Simulation summary

BaSrPt2O6 (P3m1) was studied in MS2 (remark: doubtful: it includes the strain energy of another functional's geometry), where its ΔEf equals -1.66 eV/atom. Within WC, ordered ZnSe0.375Te0.625 (P3m1) (remark: doubtful: it includes the strain energy of another functional's geometry) is found to have a ΔEf of -0.37 eV/atom. NbTi5 (Amm2) was studied in PBEsol, where its ΔEf equals 0.05 eV/atom. CrSe (P6_3/mmc) was studied in MACE-MPA-0 (machine-learned potential), where its ΔEf equals -0.29 eV/atom. InAl3BP5 (Cm) was studied in SCAN (remark: doubtful: it includes the strain energy of another functional's geometry), where its ΔEf equals -0.47 eV/atom. Within r2SCAN+SOC, CuIrNb2Ti2 (P4/mmm) is found to have a ΔEf of -0.28 eV/atom. Pt3Ti3Ge2Si (Imm2) was studied in PBEsol, where its ΔEf equals -0.93 eV/atom. Within vdW-DF-cx, cubic Pb2ScTaO6 (Fm-3m) (remark: doubtful: it includes the strain energy of another functional's geometry) is found to have a ΔEf of -2.57 eV/atom. Within r2SCAN, GaTiBr6 (R-3) is found to have a ΔEf of -1.18 eV/atom. Within PET-OMat-S (machine-learned potential), AgRu (Pm-3m) is found to have a ΔEf of 0.87 eV/atom. BaCs2ClI3 (Immm) was studied in r2SCAN, where its ΔEf equals -2.13 eV/atom. stannite CdCu2GeTe4 was studied in r2SCAN, where its ΔEf equals -0.23 eV/atom. Within HSE06, Co3GeTe4 (I-42m) (remark: doubtful) is found to have a ΔEf of -0.26 eV/atom. U2PN2 (P-3m1) was studied in HSE06 (remark: doubtful), where its ΔEf equals -1.65 eV/atom. Within r2SCAN, Ga4Cu3NiCa2 (P-4m2) is found to have a ΔEf of -0.36 eV/atom. Within SevenNet-0 (machine-learned potential), ordered Si2Se2.5S0.5 (C2/m) is found to have a ΔEf of -0.17 eV/atom.